Formula; Case; Functional; Remark; Polar displacement in the film's middle as a share of the bulk's (along the bulk's direction) [%]; Polar displacement of the cations relative to the anions in the film's middle (in-plane magnitude) [Å]; Polar displacement of the cations relative to the anions in the film's middle (out-of-plane magnitude) [Å]
freestanding HfO₂ membrane with (100) faces and 6 cation layers, derived from the polar oIII polymorph (Pca2_1); clean slab at -3% equibiaxial strain, polar axis along [001]; r2SCAN+rVV10; not checked against measurements; 88; 0.295; 0.000